compound & space group & method & calculated bandgap [eV] \\
\hline
CaGa4O7 & C2/c & HSE & 4.48 \\
Rh3Si4 & Pnma, #62 & r²SCAN & 0.00 \\